Simulation summary

Task: estimate the mBJ result for SrLa2SnO6 (R3, No. 146) (+1% biaxial strain in the (0001) plane).
Answer: calculated minimum vertical band gap 4.804 eV

Q: What does PBE0-1/3 give for H4CdO2F2 (C2/m)?
A: The calculated minimum vertical band gap is 7.703 eV.

Task: estimate the QSGW result for rock-salt BaS (Fm-3m, No. 225) (+0.8% biaxial strain in the (111) plane).
Answer: calculated minimum vertical band gap 4.269 eV
Measurements on unstrained BaS (NaCl type, Fm-3m) find a smallest direct gap of 3.94 eV (single crystal, 2 K, direct gap at X point).

Task: estimate the HSE06+D3 result for C5H9Br4Hg2NO2 (P1, No. 1) (on the lattice of C5H9Cl4Hg2NO2).
Answer: calculated minimum vertical band gap 4.132 eV and hole effective mass (harmonic mean over directions) 1.315 m0